Relaxed structures from a DFT study of B on Si's site at the perfect screw dislocation in SiC (F-43m)

They can include metastable forms and reference structures, such as a clean host or a free molecule. Learned potentials proposed many of the starting structures, and made any amorphous part.

The defect in the dipole's cell (BC288Si287, net moment 1 μB), relaxed in r2SCAN:
576
Lattice="16.3671 -15.1168 1.5399 15.8743 15.1168 -1.5401 0 0 12.3218" pbc="T T T"
Si 23.154 7.863 -0.747
C 10.638 7.193 -0.566
C 21.363 7.262 -0.587
Si 10.641 5.308 -0.516
Si 12.42 7.833 -0.463
Si 19.551 10.422 -0.46
C 14.234 4.709 -0.378
C 19.581 4.758 -0.433
Si 16.009 5.358 -0.373
C 15.999 7.245 -0.409
Si 17.778 7.891 -0.438
C 12.416 9.717 -0.436
C 17.769 9.779 -0.399
Si 14.19 10.366 -0.366
Si 14.264 2.822 -0.267
C 14.17 12.251 -0.256
Si 15.933 12.909 -0.224
Si 17.897 0.341 -0.024
Si 31.336 0.305 0.018
C 15.876 14.795 -0.029
C 10.926 -0.392 0.053
Si 4.421 0.368 0.068
C 19.781 -2.803 0.317
Si 10.879 -2.282 0.299
C 4.373 2.248 0.298
Si 27.683 2.776 0.32
Si 21.56 -2.156 0.387
C 25.903 2.108 0.402
C 9.129 -2.993 0.525
Si 6.146 2.869 0.505
Si 9.095 -4.822 0.602
C 6.141 4.756 0.585
C 23.395 -5.339 0.67
Si 24.06 5.326 0.696
C 24.063 7.218 0.738
C 7.285 -5.368 0.841
Si 7.936 5.343 0.817
C 7.94 7.233 0.773
Si 25.177 -4.729 0.907
C 22.267 4.74 0.93
Si 9.733 7.836 0.927
C 25.15 -2.799 0.98
Si 22.26 2.861 1.025
Si 20.464 7.899 0.987
C 20.46 9.792 1.034
Si 5.422 -2.139 1.144
C 8.272 -0.463 1.124
C 9.805 2.145 1.078
C 11.55 4.686 1.07
Si 13.33 5.328 1.136
Si 18.683 5.382 1.114
C 13.32 7.215 1.095
C 18.678 7.269 1.085
Si 15.098 7.861 1.131
Si 11.514 10.348 1.087
C 3.65 -2.802 1.2
Si 26.942 -2.246 1.209
C 20.489 2.253 1.223
Si 11.576 2.797 1.182
C 16.908 4.736 1.176
C 15.088 9.747 1.166
Si 16.864 10.397 1.167
C 15.166 2.194 1.311
Si 16.931 2.85 1.287
C 16.836 12.283 1.28
C 26.828 -0.373 1.456
Si 1.749 0.338 1.548
Si 9.949 0.266 1.466
Si 15.233 0.308 1.519
Si 28.638 0.278 1.545
Si 20.56 0.382 1.509
C 13.479 -0.35 1.563
C 5.318 -0.258 1.576
C 18.804 -0.286 1.562
C 15.407 -12.923 1.747
Si 17.174 -12.267 1.771
C 17.095 -2.828 1.775
Si 13.522 -2.237 1.752
Si 18.867 -2.169 1.796
C 28.594 2.16 1.807
Si 3.473 2.875 1.841
C 17.153 -10.38 1.879
Si 13.572 -9.797 1.916
Si 18.929 -9.733 1.942
Si 15.346 -7.257 1.92
C 15.339 -5.369 1.885
Si 17.116 -4.716 1.886
C 11.757 -2.89 1.855
C 11.789 -10.447 1.979
C 13.565 -7.908 1.955
C 18.925 -7.844 1.969
C 20.705 -5.313 2.02
Si 11.764 -4.776 1.959
Si 8.182 -2.252 2.011
Si 9.982 -7.295 2.121
Si 20.707 -7.204 2.067
C 9.985 -5.414 2.122
Si 22.494 -4.685 2.149
C 22.493 -2.783 2.053
Si 6.998 0.444 2.107
C 7.053 2.309 2.098
Si 24.951 2.74 2.094
C 24.962 4.653 2.161
Si 23.156 7.869 2.33
Si 6.378 -4.701 2.443
C 8.857 4.7 2.431
C 26.1 -5.398 2.462
C 6.386 -2.798 2.538
C 23.162 2.097 2.489
Si 8.858 2.806 2.497
Si 21.364 5.375 2.499
C 10.634 7.211 2.513
C 21.364 7.263 2.491
Si 24.263 -2.191 2.563
C 19.58 4.759 2.647
Si 10.643 5.319 2.564
Si 12.418 7.84 2.616
Si 17.776 7.888 2.642
C 12.409 9.726 2.642
Si 19.549 10.416 2.619
C 27.87 -2.885 2.73
C 14.23 4.703 2.702
Si 16.007 5.354 2.707
C 15.997 7.241 2.671
C 17.768 9.775 2.681
Si 14.186 10.37 2.713
Si 2.728 -2.177 2.806
Si 29.634 -2.236 2.838
C 12.481 2.16 2.786
C 17.829 2.226 2.848
Si 14.255 2.815 2.814
Si 19.591 2.877 2.76
C 14.162 12.257 2.823
B 23.019 0.506 2.905
Si 15.928 12.911 2.857
C 29.584 -0.351 3.03
C 10.734 -0.377 3.137
C 2.629 -0.294 3.055
C 16.138 -0.32 3.085
C 21.559 -0.192 3.08
Si 12.537 0.279 3.05
Si 17.888 0.34 3.053
Si 26.004 0.276 3.128
Si 31.339 0.307 3.078
Si 4.365 0.359 3.141
C 15.864 14.797 3.053
C 18.074 -12.892 3.289
Si 14.496 -12.303 3.32
C 14.424 -2.866 3.307
Si 16.188 -2.206 3.278
C 14.474 -10.414 3.431
Si 16.252 -9.762 3.427
Si 14.44 -4.753 3.417
C 19.789 -2.781 3.4
Si 10.836 -2.254 3.379
C 24.27 -0.375 3.441
C 4.371 2.25 3.379
Si 27.688 2.792 3.412
C 19.826 -10.357 3.489
C 16.245 -7.873 3.461
Si 12.665 -7.292 3.513
Si 18.026 -7.223 3.492
C 12.665 -5.405 3.485
C 18.021 -5.331 3.452
Si 19.804 -4.68 3.515
Si 21.571 -2.108 3.472
C 25.919 2.147 3.523
Si 10.881 -9.828 3.567
Si 21.606 -9.724 3.63
C 10.882 -7.94 3.615
C 21.606 -7.842 3.639
C 9.047 -2.823 3.601
Si 6.135 2.924 3.596
C 23.402 -5.354 3.748
Si 9.065 -4.748 3.678
C 6.137 4.785 3.672
Si 23.398 -7.24 3.797
Si 24.057 5.322 3.767
C 24.061 7.216 3.812
C 7.28 -5.353 3.921
Si 7.939 5.349 3.899
C 7.941 7.236 3.855
Si 25.208 -4.794 3.975
C 25.234 -2.957 4.039
C 22.269 4.721 3.994
Si 9.733 7.838 4.022
Si 22.26 2.825 4.08
C 11.545 4.676 4.149
Si 20.459 7.897 4.065
C 20.454 9.785 4.114
Si 5.423 -2.161 4.222
C 9.786 2.117 4.18
Si 13.327 5.324 4.216
Si 18.681 5.381 4.194
C 13.318 7.213 4.173
C 18.676 7.266 4.165
Si 15.098 7.86 4.21
C 15.089 9.748 4.244
Si 11.513 10.345 4.178
Si 16.865 10.398 4.246
C 3.65 -2.813 4.278
Si 26.988 -2.272 4.281
C 20.482 2.247 4.306
Si 11.566 2.782 4.269
C 16.906 4.736 4.257
C 15.164 2.193 4.389
Si 16.929 2.849 4.366
C 16.839 12.286 4.358
C 27.015 -0.389 4.525
Si 20.547 0.372 4.549
C 13.476 -0.354 4.61
C 5.26 -0.293 4.633
C 18.788 -0.286 4.623
Si 1.747 0.338 4.638
Si 15.227 0.306 4.579
Si 28.719 0.277 4.619
Si 6.98 0.417 4.624
Si 9.903 0.241 4.723
C 15.406 -12.924 4.823
Si 17.173 -12.269 4.849
Si 13.517 -2.24 4.819
C 11.752 -2.897 4.912
C 17.091 -2.83 4.857
Si 18.859 -2.169 4.873
C 28.614 2.161 4.886
Si 3.472 2.875 4.924
C 17.152 -10.382 4.958
Si 13.573 -9.792 4.998
Si 18.928 -9.735 5.021
C 13.566 -7.905 5.038
C 18.923 -7.849 5.048
Si 15.345 -7.256 5.002
C 15.338 -5.369 4.968
Si 11.762 -4.781 5.027
Si 17.114 -4.717 4.967
C 11.794 -10.437 5.065
Si 20.705 -7.213 5.145
C 20.7 -5.326 5.098
C 22.489 -2.821 5.119
Si 9.98 -7.297 5.182
C 9.982 -5.415 5.17
Si 22.487 -4.707 5.222
C 24.357 -0.458 5.151
C 7.042 2.24 5.156
Si 24.954 2.799 5.178
C 24.967 4.692 5.244
Si 8.175 -2.303 5.268
Si 23.154 7.863 5.409
Si 6.367 -4.714 5.531
Si 24.29 -2.287 5.47
C 8.848 4.692 5.51
C 26.097 -5.395 5.568
C 6.368 -2.825 5.64
C 8.265 -0.472 5.609
C 23.155 2.239 5.604
Si 8.839 2.798 5.575
Si 10.64 5.309 5.644
Si 21.361 5.38 5.568
C 10.637 7.194 5.591
C 21.362 7.263 5.563
C 19.579 4.758 5.725
Si 12.419 7.833 5.697
Si 17.778 7.891 5.722
C 12.416 9.718 5.722
Si 19.551 10.422 5.698
C 27.867 -2.89 5.83
Si 19.589 2.875 5.838
C 14.234 4.709 5.783
Si 16.009 5.357 5.787
C 15.999 7.245 5.752
C 17.769 9.779 5.762
Si 14.19 10.367 5.793
Si 2.732 -2.172 5.884
Si 29.632 -2.238 5.928
C 12.5 2.164 5.867
C 17.825 2.225 5.929
Si 14.263 2.822 5.894
C 14.171 12.252 5.902
Si 15.934 12.91 5.936
Si 26.009 0.246 6.022
C 29.585 -0.353 6.135
C 2.659 -0.287 6.139
C 21.373 -0.292 6.143
Si 12.621 0.279 6.129
Si 17.874 0.339 6.124
C 15.877 14.795 6.129
C 10.926 -0.393 6.213
C 16.118 -0.32 6.163
Si 31.337 0.306 6.173
Si 4.422 0.368 6.229
Si 23.09 0.421 6.151
C 18.072 -12.892 6.37
Si 14.504 -12.298 6.401
C 14.412 -2.861 6.387
Si 16.179 -2.206 6.357
C 14.479 -10.412 6.511
Si 16.254 -9.762 6.507
C 16.245 -7.875 6.541
C 18.015 -5.341 6.533
Si 14.435 -4.749 6.497
C 19.771 -2.811 6.479
Si 10.879 -2.282 6.46
Si 21.544 -2.159 6.538
C 4.373 2.248 6.459
Si 27.684 2.781 6.482
C 19.826 -10.356 6.571
Si 10.884 -9.807 6.648
Si 12.664 -7.283 6.594
Si 18.023 -7.228 6.572
C 12.658 -5.395 6.565
Si 19.795 -4.698 6.595
C 25.901 2.119 6.573
Si 21.605 -9.718 6.72
C 10.879 -7.915 6.696
C 21.606 -7.836 6.724
C 9.129 -2.993 6.685
Si 6.146 2.868 6.666
C 6.141 4.755 6.745
C 23.399 -5.344 6.831
Si 9.095 -4.822 6.762
Si 23.4 -7.236 6.881
Si 24.062 5.346 6.854
C 7.94 7.23 6.934
C 24.065 7.232 6.898
C 7.285 -5.368 7
Si 7.936 5.341 6.978
Si 25.184 -4.739 7.064
C 25.168 -2.817 7.134
C 22.259 4.784 7.082
Si 9.734 7.831 7.088
Si 20.464 7.902 7.144
C 9.805 2.145 7.239
Si 22.255 2.926 7.158
C 11.55 4.686 7.23
C 18.679 7.27 7.245
C 20.461 9.793 7.192
Si 11.515 10.345 7.248
Si 5.422 -2.139 7.304
C 8.273 -0.463 7.285
Si 11.576 2.797 7.343
C 16.909 4.737 7.338
Si 13.33 5.328 7.297
Si 18.684 5.383 7.274
C 13.319 7.215 7.256
Si 15.098 7.862 7.292
C 15.087 9.748 7.327
Si 16.863 10.397 7.328
C 3.65 -2.802 7.36
Si 26.955 -2.249 7.364
C 20.491 2.252 7.383
Si 16.93 2.85 7.449
C 16.835 12.283 7.442
C 15.165 2.194 7.474
C 26.856 -0.372 7.602
Si 9.95 0.266 7.627
Si 20.485 0.361 7.631
C 13.478 -0.35 7.724
C 5.318 -0.258 7.737
C 18.753 -0.293 7.711
Si 1.75 0.338 7.708
Si 15.231 0.308 7.68
Si 28.656 0.28 7.696
C 15.408 -12.924 7.906
Si 17.174 -12.268 7.931
C 17.084 -2.834 7.934
Si 13.522 -2.236 7.913
C 17.153 -10.381 8.039
C 15.336 -5.371 8.046
Si 17.111 -4.721 8.046
C 11.757 -2.889 8.016
Si 18.85 -2.177 7.952
C 28.601 2.162 7.965
Si 3.473 2.875 8.002
C 11.791 -10.442 8.14
Si 13.573 -9.795 8.076
Si 18.928 -9.734 8.102
C 13.565 -7.907 8.116
C 18.924 -7.846 8.129
Si 15.345 -7.258 8.081
Si 11.765 -4.773 8.12
Si 20.707 -7.208 8.227
C 20.705 -5.318 8.18
C 22.506 -2.793 8.215
Si 8.183 -2.251 8.172
Si 9.984 -7.287 8.281
C 9.986 -5.408 8.282
Si 22.496 -4.696 8.309
Si 6.998 0.444 8.268
C 7.052 2.308 8.259
Si 24.981 2.807 8.253
C 24.98 4.697 8.321
Si 23.157 7.879 8.492
C 26.103 -5.406 8.624
Si 6.378 -4.699 8.603
Si 23.122 0.448 8.631
C 8.856 4.699 8.593
C 6.386 -2.797 8.699
Si 24.307 -2.253 8.72
C 23.175 2.312 8.654
Si 8.858 2.806 8.658
Si 10.643 5.318 8.726
Si 21.361 5.398 8.662
C 10.633 7.209 8.676
C 21.363 7.278 8.653
C 19.582 4.763 8.807
C 15.998 7.242 8.832
Si 12.417 7.839 8.778
Si 17.778 7.888 8.803
C 12.408 9.726 8.805
C 17.768 9.775 8.842
Si 19.55 10.415 8.78
C 27.873 -2.887 8.89
C 12.482 2.161 8.948
Si 19.595 2.879 8.918
C 14.231 4.704 8.863
Si 16.008 5.354 8.868
Si 14.185 10.37 8.876
Si 2.727 -2.178 8.967
Si 29.637 -2.236 8.998
C 17.832 2.227 9.011
Si 14.256 2.815 8.976
C 14.16 12.257 8.986
Si 15.927 12.911 9.019
C 29.592 -0.35 9.188
C 2.628 -0.294 9.216
C 21.448 -0.253 9.197
Si 12.54 0.28 9.213
Si 17.881 0.341 9.218
Si 31.344 0.307 9.238
C 15.863 14.797 9.216
C 10.736 -0.375 9.299
C 16.135 -0.32 9.251
Si 26.081 0.267 9.269
Si 4.364 0.358 9.302
C 18.075 -12.892 9.45
Si 16.187 -2.207 9.441
Si 14.501 -12.301 9.48
C 14.423 -2.865 9.469
Si 10.837 -2.252 9.54
C 4.37 2.249 9.54
C 14.477 -10.413 9.591
Si 16.253 -9.762 9.588
C 16.245 -7.874 9.622
C 12.667 -5.4 9.646
C 18.016 -5.337 9.612
Si 14.441 -4.751 9.578
C 19.773 -2.799 9.556
Si 21.545 -2.138 9.614
C 24.411 -0.472 9.575
Si 27.699 2.796 9.57
C 19.826 -10.358 9.65
Si 10.894 -9.807 9.727
Si 12.67 -7.285 9.674
Si 18.024 -7.226 9.653
Si 19.796 -4.692 9.675
C 25.929 2.145 9.669
Si 21.606 -9.726 9.791
C 10.89 -7.925 9.776
C 21.605 -7.845 9.8
Si 9.067 -4.744 9.84
C 9.048 -2.82 9.762
Si 6.135 2.924 9.757
C 6.137 4.784 9.833
C 23.402 -5.362 9.911
Si 24.06 5.342 9.932
Si 23.397 -7.246 9.959
C 7.94 7.235 10.018
C 24.064 7.229 9.975
C 7.281 -5.346 10.082
Si 25.213 -4.818 10.144
Si 7.939 5.348 10.061
C 25.246 -2.991 10.214
Si 22.267 2.886 10.233
C 22.263 4.763 10.165
Si 9.733 7.834 10.189
Si 20.46 7.899 10.231
C 9.786 2.118 10.342
C 11.545 4.676 10.311
C 13.318 7.213 10.335
C 18.677 7.267 10.327
C 20.454 9.786 10.278
Si 11.512 10.343 10.344
C 3.65 -2.813 10.439
Si 26.996 -2.281 10.446
Si 5.424 -2.161 10.383
Si 11.566 2.782 10.43
C 16.908 4.736 10.419
Si 13.327 5.324 10.377
Si 18.683 5.382 10.356
Si 15.098 7.861 10.371
C 15.089 9.748 10.405
Si 16.865 10.398 10.408
C 20.499 2.255 10.462
Si 16.932 2.85 10.529
C 16.839 12.286 10.519
C 15.167 2.194 10.551
C 27.043 -0.394 10.692
Si 15.232 0.307 10.746
Si 20.556 0.379 10.702
C 13.48 -0.353 10.775
C 5.259 -0.293 10.794
C 18.799 -0.285 10.792
Si 1.747 0.338 10.8
Si 28.737 0.277 10.785
Si 6.98 0.417 10.785
Si 9.903 0.241 10.885
C 15.409 -12.923 10.983
Si 17.175 -12.268 11.01
C 17.093 -2.828 11.018
Si 13.519 -2.239 10.982
Si 18.863 -2.171 11.036
C 28.62 2.162 11.046
C 17.153 -10.381 11.119
C 15.339 -5.367 11.129
Si 17.115 -4.716 11.128
C 11.754 -2.894 11.074
Si 3.472 2.875 11.086
C 11.799 -10.433 11.224
Si 13.578 -9.789 11.158
Si 18.929 -9.735 11.182
C 13.569 -7.902 11.198
C 18.923 -7.849 11.209
Si 15.347 -7.255 11.163
Si 11.764 -4.777 11.189
C 24.39 -0.475 11.237
Si 9.984 -7.289 11.343
Si 20.705 -7.214 11.306
C 9.984 -5.409 11.332
C 20.699 -5.327 11.258
C 22.485 -2.818 11.275
C 7.042 2.24 11.318
Si 24.972 2.803 11.326
Si 22.486 -4.708 11.381
Si 8.176 -2.302 11.429
C 24.972 4.692 11.4
Si 24.292 -2.298 11.627
C 26.098 -5.402 11.739
Si 6.368 -4.713 11.694
C 23.17 2.259 11.732
Si 8.838 2.798 11.736
C 8.848 4.692 11.671
Si 21.364 5.379 11.743
C 6.368 -2.824 11.802
C 8.265 -0.472 11.77
C 27.864 -2.892 11.999
Si 2.732 -2.172 12.046
C 12.5 2.165 12.028
Si 19.596 2.876 11.999
Si 29.629 -2.238 12.094
Si 23.107 0.451 12.12
C 17.833 2.226 12.091
Si 26.013 0.241 12.179
C 29.584 -0.354 12.307
C 2.659 -0.287 12.301
C 16.133 -0.317 12.331
C 21.428 -0.277 12.326
Si 12.621 0.279 12.291
C 18.072 -12.891 12.532
C 14.417 -2.859 12.549
Si 16.186 -2.204 12.521
Si 14.508 -12.296 12.562
C 14.481 -10.41 12.672
C 19.826 -10.356 12.732
Si 16.255 -9.76 12.669
C 16.247 -7.873 12.703
Si 18.025 -7.226 12.733
C 12.66 -5.394 12.727
C 18.018 -5.338 12.693
Si 14.437 -4.747 12.659
Si 10.888 -9.805 12.807
Si 12.666 -7.282 12.755
Si 19.798 -4.693 12.755
Si 21.605 -9.717 12.881
C 10.881 -7.915 12.856
C 21.606 -7.835 12.885
Si 23.399 -7.233 13.042
